Calculated properties

| formula | space group | case | functional | remark | result |
|---|---|---|---|---|---|
| hydroxylated α-Al2O3(0001), with 5.1 terminal OH and 5.1 bridging OH per nm² | - | surface O atom (bonded to 3 Al; accepting an H bond from N; 2.4 Å below the adsorbate-free surface's top heavy atom) beside reacted NH3 (turned into NH4 (with H from the slab, with no bond to the surface)), coverage 0.73 per nm² | HSE06 ΔSCF on r2SCAN+rVV10 geometries | other products may be lower | O 1s BE (vs. E_vac of the adsorbate-free surface, one-point calibration to experiment) 536.04 eV; O 1s core-level shift with respect to the substrate line -0.45 eV |
| gaseous InMe(acac) | - | name: (acetylacetonato)(methyl)indium | G0W0@ωB97X-D3(BJ)//ωB97X-D3(BJ) | not checked against measurements | binding energy of the occupied level numbered 13 from the HOMO, degenerate sets counted once 14.3 eV; binding energy of the occupied level numbered 14 from the HOMO, degenerate sets counted once 14.7 eV; binding energy of the occupied level numbered 15 from the HOMO, degenerate sets counted once 15.1 eV; binding energy of the occupied level numbered 16 from the HOMO, degenerate sets counted once 16.2 eV; binding energy of the occupied level numbered 17 from the HOMO, degenerate sets counted once 16.2 eV; binding energy of the occupied level numbered 18 from the HOMO, degenerate sets counted once 17.8 eV |
| amorphous In-Ga mixed oxide with a molar In-to-Ga ratio of 3:1 | - | O atom (bonded to 3 In; 2.05 Å from the defect) at interstitial H (charge +1; as a hydroxyl; nearest metals In at 2.4 Å, In at 2.6 Å, Ga at 2.8 Å, In at 2.8 Å and In at 3.0 Å) | HSE06 on r2SCAN geometries | such values missed their lab check; a learned potential made the glass; includes a lasting rearrangement of the glass | oxygen-17 quadrupolar coupling C_Q 6.11 MHz |
| polar orthorhombic (Pca21) HfO2 with Gd on 6.25% of the cation sites and compensating vacancies on 1.56% of the O sites | - | (111) film, biaxial strain ε = -1%, one Hf30Gd2O63 quasirandom cell, lowest-lying unconstrained +P to −P path found, 32 f.u. | LDA | not checked against measurements | activation barrier for ferroelectric switching 41.1 meV per formula unit |
| O dangling bond (backed by one Si) near the interface of SiO2 on the polar faces of 4H-SiC | - | 3.3 Å into the amorphous SiO2 from interface 1, the Si face, (0001), of 4H-SiC against SiO2, total charge +1, reaction: among the atoms of O-H + H on an anion, a step that breaks Si-C, O-H and O-H and forms C-H and O-H | r2SCAN | one path at one site in one model; a more direct path may be much lower; an end point may not be fully relaxed; more than one step, with one saddle converged; the same calculation in HSE06 missed its lab check | forward energy barrier 1.30 eV |
| bare rutile SnO2(110) | - | ordered monolayer of the carboxylic acid C3H6O2 (R-COOH → RCOO* + H*, R = ethyl, H* on a surface anion) | rev-vdW-DF2 | this kind of calculation missed its lab check; sensitive to the slab's thickness; at one density or more, not every molecule is bonded to the surface; at one density or more, protons moved, so the layer isn't quite the equation's product | coverage Γ of lowest E per molecule (tested at 2.33, 3.11 and 4.66) 2.33 molecules/nm² |
| substitutional Ga on the Cu site in amorphous Cu50Ta50 | - | mean across local environments, one per site | PBEsol on r2SCAN geometries | not checked against measurements; a learned potential made the glass; only 2 sites gave a value; sites were chosen for an easy hop of the host's atom | solute–vacancy binding energy for an adjacent Cu vacancy (positive = attraction) 0.17 eV; energy barrier for hopping into an adjacent Cu vacancy 0.63 eV |
| the gas-phase reaction NbCp(CO)4 → Nb(CO)4 + Cp | - | - | a collision-limit estimate on r2SCAN-D4//PBE0-D3(BJ) with Lindemann falloff | not checked against measurements | log₁₀ k_ub (s⁻¹), upper bound at T = 300 °C and p(N2) = 100 Pa -19.0 |
| amorphous Ga-Zn oxide (Ga:Zn = 5:1) | - | Ga atom (bonded to 5 O; to 4 O without the defect; 3.48 Å from the defect) at an O vacancy (charge +2; the missing O was bonded to 3 Ga; nearest metals Ga at 1.8 Å, Ga at 1.9 Å, Ga at 2.6 Å, Ga at 3.2 Å and Ga at 3.3 Å) | HSE06 on r2SCAN geometries | such values missed their lab check; a learned potential made the glass; includes a lasting rearrangement of the glass | C_Q(⁷¹Ga) -16.1 MHz |
| wurtzite-phase Al0.67Sc0.33N(0001) layer between two molybdenum (110) contacts held at the same potential | - | 8 cation planes thick, ordered alloy with zigzag chains of the rarer cation, bcc Mo strained to fit the film, abrupt single-domain model, with Nb in place of the metal of the electrode's first plane at its top interface, polarized away from the top interface | r2SCAN+rVV10 | not checked against measurements | shift in the top-interface electron SBH from the unmodified interface's -0.38 eV |
| La substituting for Hf at the 180° domain wall on (010) in ferroelectric orthorhombic (Pca2_1) Hf0.5Zr0.5O2 | - | tetragonal-preserving, in-register wall, planar cation ordering alternating along c, -1% biaxial strain normal to the polar direction, q=-1, defect at (0, 0, 0) in non-polar parent coordinates, wall area per defect 53 Å² | PBEsol on r2SCAN+rVV10 geometries | not checked against measurements; the wall slides freely from some places; the wall is held partway through a step, so it depends on the defects' spacing; uncorrected for its images' field, which can attract the wall | E_b to the domain wall (positive if attractive) 0.365 eV |
| HfZrO4 | Pc | Ti on Hf's site, net spin 1 μB at charge -1 and 2 μB at charge -2 | HSE06 | such values missed their lab check | relaxation energy in charge state -1, from the equilibrium geometry of charge state -2 0.94 eV; Huang–Rhys factor S for relaxation in charge state -1 from the geometry of charge state -2 15; 1D effective phonon energy ħΩ, charge -1, -1/-2 CCD 54 meV; relaxation energy in charge state -2, from the equilibrium geometry of charge state -1 0.83 eV; Huang–Rhys factor S for relaxation in charge state -2 from the geometry of charge state -1 15; 1D effective phonon energy ħΩ, charge -2, -1/-2 CCD 49 meV |
| Ti–O bond cleavage in Ti(OH)3-OTi(OH)3 (a cluster model of TiO2) by H3PO4 in aqueous solution | - | plus 2 explicit H2O, etchant conc. 1 M, route beginning with attachment of the incoming group to the metal | ωB97M-V/SMD//B3LYP-D4 | this method missed its lab check; the change with temperature is unreliable; B3LYP-D4 and ωB97M-V disagree, so the saddle may be misplaced; the metal has fewer neighbors than in many solids, so may react far more easily than its film; the metal may hold too few waters; ωB97M-V's barriers on metals are below measured ones; forms with a further bridge, which can be much lower, were left out | Gibbs free energy barrier at 80 °C (largest rise from the reactants or any preceding minimum, including off-path minima) 54.8 kJ/mol; per-bond log10 TST rate (rate in s⁻¹) for 1 M etchant at T = 80 °C 4.8; Gibbs free energy barrier at 160 °C (largest rise from the reactants or any preceding minimum, including off-path minima) 53.9 kJ/mol; per-bond log10 TST rate (rate in s⁻¹) for 1 M etchant at T = 160 °C 6.5 |
| initially bare ZrN(100), after adsorbing 9.5 I per nm² | - | removal of one surface atom as ZrI4(g), 0.84 nm² cell | r2SCAN+rVV10 | not checked against measurements; an upper bound | energy required for removal at the least strongly held site found, any ligands being taken from the surface -0.39 eV |
| Cl interstitial defect in a low-density amorphous InGaZnO4 network (4.75 g cm⁻³) | - | at a site hosting a chloride anion at q = -1, Cl coordinated to two Zn (2.31 Å, 2.41 Å), E_F = E_C, ½Cl2 reference | HSE06 | a learned potential made the glass; not checked against measurements; one site in one model | E^f (q = -1) -2.12 eV |
| tetragonal tantalum phosphide | No. 109 | free-standing 0.57 nm thick (001) film, 4-atomic-layer asymmetric slab, ordered Cl adsorption on the Ta-terminated top side at 9 × 10¹⁴ atoms/cm², 300 K, conduction along the low-conductance in-plane <100> axis | RPBE on rescaled r2SCAN geometries | not checked against measurements | width-normalised ballistic conductance for a chemical potential shift of -0.2 eV 3.73 G₀/nm; width-normalised ballistic conductance for a chemical potential shift of -0.1 eV 3.11 G₀/nm; width-normalised ballistic conductance for a chemical potential shift of +0.1 eV 2.62 G₀/nm; width-normalised ballistic conductance for a chemical potential shift of +0.2 eV 2.34 G₀/nm |